Computed values

## Ni6NbHf (space group P-6m2, #187)
r2SCAN meta-GGA results
interband contribution to ε2 at 0.5 eV: 24
interband contribution to ε2 at 0.75 eV: 22
interband contribution to ε2 at 1 eV: 26
interband contribution to ε2 at 1.25 eV: 39
interband contribution to ε2 at 1.5 eV: 40
interband contribution to ε2 at 2 eV: 40

## Ti2Pd4In3 (space group C2/m)
r2SCAN meta-GGA results
inverse volume compressibility: 118 GPa

## Na3WH8 (space group I-42m)
r2SCAN meta-GGA results
net spin moment: 0.00 μB per atom

## SnHf4Te5 (space group C2/m, #12)
r2SCAN+rVV10 results
PDOS(EF) of hafnium 5d orbitals per eV per atom of Hf: 0.71
PDOS(EF) of tin 5s orbitals per eV per atom of Sn: 0.006
PDOS(EF) of tin 5p orbitals per eV per atom of Sn: 0.090
PDOS(EF) of tellurium 5s orbitals per eV per atom of Te: 0.005
PDOS(EF) of tellurium 5p orbitals per eV per atom of Te: 0.13

## Np3GaNa4S8 (space group R-3m, #166)
r2SCAN meta-GGA results
volume per atom: 22.9 Å³/atom

## SrScIn4O8 (space group R3m)
r2SCAN meta-GGA results
PDOS(EF) of strontium 4d orbitals per eV per atom of Sr: 0.053
PDOS(EF) of scandium 3d orbitals per eV per atom of Sc: 0.042
PDOS(EF) of indium 5s orbitals per eV per atom of In: 0.16
PDOS(EF) of indium 5p orbitals per eV per atom of In: 0.053
PDOS(EF) of oxygen 2p orbitals per eV per atom of O: 0.068

## ZnRhTi4 (space group P4/mmm, #123)
r2SCAN meta-GGA results
interband contribution to ε2 at 3 eV: 13
interband contribution to ε2 at 5 eV: 8.3

## SnON (space group C2/m, #12)
r2SCAN+rVV10 results
volume per atom: 18.6 Å³/atom

## Al3Au4Sr2Ge (space group P-4m2, #115)
r2SCAN meta-GGA results
unscreened free-carrier plasma energy ħω_p: 4.80 eV
minimum principal-axis bare plasma energy ħω_p,min: 1.99 eV
lowest bulk plasmon energy: 12.03 eV
LSPR quality factor −ε′/ε″ (λ = 633 nm): 1.1
absorptance averaged over the solar spectrum in the opaque limit: 29 %
light transmittance τv of a 10 nm layer: 31 %

## C13H10N2O2 (space group P-1)
r2SCAN+rVV10 results
2p-projected electron count per C site in the occupied bands: 2.8
DOS-weighted average of E − E_VBM over occupied C 2p states: -4.47 eV
1s-projected electron count per H site in the occupied bands: 0.7
DOS-weighted average of E − E_VBM over occupied H 1s states: -5.46 eV
2p-projected electron count per O site in the occupied bands: 4.7
DOS-weighted average of E − E_VBM over occupied O 2p states: -3.16 eV

## Ga2HgCaBr8 (space group R-3, #148)
r2SCAN+rVV10 results
volume per atom: 31.6 Å³/atom

## SrFe(AsO4)2 (space group C2/m)
r2SCAN+U results
net spin moment: 0.00 μB per atom